Computed values

We ran r2SCAN on the (111) surface of WRu2Zn (Fm-3m) and found that its specific surface energy is 3.15 J/m2.

We ran r2SCAN on the (20-1) face of TlGa7Al24N32 (#8) (remark: may be polar) and found that its specific surface energy is 2.69 J/m2.

When the (101) surface of AgIn2AsS2 (Cc) is calculated with r2SCAN+rVV10, the specific surface energy is 0.55 J/m2.

We ran r2SCAN+rVV10 on the (31-3) face of CuHg2InSe4 (#8) and found that its specific surface energy is 0.38 J/m2.

When the (11-22) face of Pd2SbPo (#187) is calculated with r2SCAN+rVV10 (remark: perhaps lowered by a distortion), the specific surface energy is 0.77 J/m2.

We ran r2SCAN on the (011) face of La27Pt17Cu (#1) and found that its specific surface energy is 0.83 J/m2.

We ran r2SCAN on the (11-21) surface of BaAu4Zn6 (P-6m2) and found that its specific surface energy is 0.84 J/m2.

When the (111) surface of Y6Cu2Ag (Immm) is calculated with r2SCAN+rVV10, the specific surface energy is 1.28 J/m2.

When the (321) face of Ta3Al (#223) is calculated with r2SCAN+rVV10, the specific surface energy is 2.72 J/m2.

When the (151) face of TiReB (#63) is calculated with r2SCAN, the specific surface energy is 3.39 J/m2.

When the (10-1) face of TiTa2C2 (#15) is calculated with r2SCAN, the specific surface energy is 2.09 J/m2.

When the (211) face of A15 Mo3Sn is calculated with r2SCAN+rVV10, the specific surface energy is 2.64 J/m2.

When the (10-1) face of Ba2CuO2I (#11) is calculated with r2SCAN, the specific surface energy is 0.35 J/m2.

We ran LDA on the (110) surface of Nb3Te (Pm-3n) and found that its specific surface energy is 1.92 J/m2.

We ran r2SCAN on the (001) face of orthorhombic perovskite LaTmO3 and found that its specific surface energy is 1.26 J/m2.

When the (1-34) face of PbMg8Hg3S12 (#1) is calculated with r2SCAN, the specific surface energy is 0.48 J/m2.

We ran r2SCAN on the (111) face of CuAuSn (#216) and found that its specific surface energy is 0.81 J/m2.

We ran r2SCAN on the (20-1) surface of Hf8C4N3 (C2/m) and found that its specific surface energy is 1.89 J/m2.

When the (11-22) face of GdNi4B (#191) is calculated with r2SCAN, the specific surface energy is 2.05 J/m2.

We ran PBEsol on the (010) surface of orthorhombic MgGeN2 (Pna21) and found that its specific surface energy is 1.80 J/m2.

When the (11-20) surface of NaSrP (P-62m) is calculated with r2SCAN (remark: may be polar), the specific surface energy is 0.77 J/m2.

We ran r2SCAN on the (10-12) face of La2AgIn3 (#156) and found that its specific surface energy is 0.89 J/m2.

When the (100) surface of ThTcGe2 (Pnma) is calculated with r2SCAN+rVV10, the specific surface energy is 1.71 J/m2.

When the (111) face of half-Heusler TiNiSn (no spin) is calculated with r2SCAN+rVV10, the specific surface energy is 2.09 J/m2.

When the (11-20) face of Bi6SbO12 (#148) is calculated with PBEsol, the specific surface energy is 0.29 J/m2.

We ran r2SCAN on the (101) face of CePt2Au3 (#44) and found that its specific surface energy is 1.20 J/m2.

We ran r2SCAN on the (100) face of Ag2CdSnSe3S (#1) and found that its specific surface energy is 0.33 J/m2.

When the (321) surface of SrMg8Al4 (I4/mmm) is calculated with r2SCAN, the specific surface energy is 0.83 J/m2.

When the (001) face of LuAlO3 perovskite is calculated with r2SCAN+rVV10, the specific surface energy is 2.14 J/m2.

We ran r2SCAN on the (001) face of Pd6CuTe (#12) and found that its specific surface energy is 0.94 J/m2.

We ran r2SCAN on the (100) face of Rb2Ba6Sb5HO (#140) and found that its specific surface energy is 0.41 J/m2.

When the (011) face of V20GaSi4C7 (#35) is calculated with r2SCAN, the specific surface energy is 2.69 J/m2.